| crystal | space group | system | method | remark | result |
|---|---|---|---|---|---|
| Pt2Te3 | C2/m | - | PBE+D3(BJ) | - | density of states within about 0.4 eV of the Fermi level 0.316 states/eV per atom |
| stannite Cu$_{2}$MnSnS$_{4}$ | I$\bar{4}$2m | Cd substitutional on Cu ($\mathrm{Cd_{Cu}}$), substitution level 1/8 | DFT-PBEsol | - | density of states within about 0.4 eV of the Fermi level 0.193 states/eV per atom; spin polarisation near the Fermi level -20.73 %; net spin moment of the cell 18.93 μB; largest spin moment on one atom 3.742 μB |
| orthorhombic Mo1 Nb1 Si8 W2 | Cmmm | Ga substitutional on Si ($\mathrm{Ga_{Si}}$) (next to 3 Nb, 5 Si and 2 W), x_Ga = 12.5% | DFT-PBE | - | density of states within about 0.4 eV of the Fermi level 0.307 states/eV per atom |
| tetragonal Cu1 Si2 Zr1 | P4/nmm | As substitutional on Si ($\mathrm{As_{Si}}$) (4-fold site), -1% biaxial strain in the (001) plane (indexed on the ordered cell), 1 in 16 | DFT-r2SCAN | - | density of states within about 0.4 eV of the Fermi level 0.280 states/eV per atom |
| monoclinic Hf2 N6 Nb1 Zr3 | P2/m | - | RPBE | - | density of states within about 0.4 eV of the Fermi level 0.328 states/eV per atom |
| trigonal Ge5 Si2 Sn1 | P3m1 | Sb substitutional on Sn ($\mathrm{Sb_{Sn}}$), substitution level 1/4 | rSCAN | - | density of states within about 0.4 eV of the Fermi level 0.175 states/eV per atom |
| Al6SiGe | P-6m2 | - | PBE+D3 | - | density of states within about 0.4 eV of the Fermi level 0.433 states/eV per atom |
| CdI2-type TiTe$_{2}$ | - | - | DFT (LDA) | - | density of states within about 0.4 eV of the Fermi level 0.492 states/eV per atom |
| TaNb3V2N6 | P3m1 | W substituting for Nb (site 2 of 3), 16.7% W | DFT (LDA) | - | density of states within about 0.4 eV of the Fermi level 0.222 states/eV per atom |
| orthorhombic C3 Ta2 Ti1 | Immm | - | DFT-PBEsol | - | density of states within about 0.4 eV of the Fermi level 0.300 states/eV per atom; Drude plasma energy (mean over directions) 6.659 eV; resistivity times mean free path, ρλ (mean over directions) 8.696 10⁻¹⁶ Ω m²; energy of mixing from TaC and TiC in the Fm-3m structure -56.12 meV/atom |
| orthorhombic Co1 Ru1 Si2 V2 | Pmn2$_{1}$ | - | RPBE | - | density of states within about 0.4 eV of the Fermi level 0.906 states/eV per atom |
| TiMoC | P3m1 | neutral Ti interstitial, 27-atom cell | DFT-PBE | - | density of states within about 0.4 eV of the Fermi level 0.513 states/eV per atom |
| orthorhombic Al6 Cu1 Ru5 | Cmmm | neutral vacant Ru site ($\mathrm{Va_{Ru}}$) (site 1 of 3), supercell of 24 atoms | DFT-PBEsol | - | density of states within about 0.4 eV of the Fermi level 0.500 states/eV per atom |
| rhombohedral Ge1 Si7 | R3 | neutral interstitial Ge ($\mathrm{Ge_{i}}$), supercell of 32 atoms | DFT (LDA) | - | density of states within about 0.4 eV of the Fermi level 0.235 states/eV per atom |
| rhombohedral C4 Mo1 Zr3 | R$\bar{3}$m | - | DFT (LDA) | - | density of states within about 0.4 eV of the Fermi level 0.274 states/eV per atom |
| trigonal C3 Hf3 Mo2 N3 W1 | P31m | - | revPBE | - | density of states within about 0.4 eV of the Fermi level 0.367 states/eV per atom |
| trigonal Cr1 Mo1 N2 | P$\bar{3}$m1 | - | DFT-PBE | doubtful | density of states within about 0.4 eV of the Fermi level 0.685 states/eV per atom |
| W2C | P-31m | S substituting for C (site 1 of 2), 1 in 9 | DFT-PBE | - | density of states within about 0.4 eV of the Fermi level 0.528 states/eV per atom |
| monoclinic Au1 Ti4 Zn1 | C2/m | - | PW91 | - | density of states within about 0.4 eV of the Fermi level 0.815 states/eV per atom |
| A15 Nb$_{3}$Al | Pm$\bar{3}$n | Mg substitutional on Al ($\mathrm{Mg_{Al}}$), x_Mg = 25% | DFT-PBE | - | density of states within about 0.4 eV of the Fermi level 1.288 states/eV per atom |
| tetragonal Hf2 Pd1 | I4/mmm | neutral vacant Hf site ($\mathrm{Va_{Hf}}$), supercell of 27 atoms | DFT-r2SCAN | - | density of states within about 0.4 eV of the Fermi level 0.783 states/eV per atom |
| rhombohedral C5 Nb1 Ta4 | R$\bar{3}$m | - | WC | - | density of states within about 0.4 eV of the Fermi level 0.337 states/eV per atom |
| trigonal Pt2 Se6 Ti1 | P$\bar{3}$m1 | - | DFT-PBE | - | density of states within about 0.4 eV of the Fermi level 0.289 states/eV per atom |
| hexagonal Co2 Li1 | P6$_{3}$/mmc | Fe substitutional on Co ($\mathrm{Fe_{Co}}$) (site 1 of 2), substitution level 1/24 | DFT-r2SCAN | - | density of states within about 0.4 eV of the Fermi level 0.643 states/eV per atom; spin polarisation near the Fermi level -62.03 %; net spin moment of the cell 41.25 μB; largest spin moment on one atom 2.866 μB |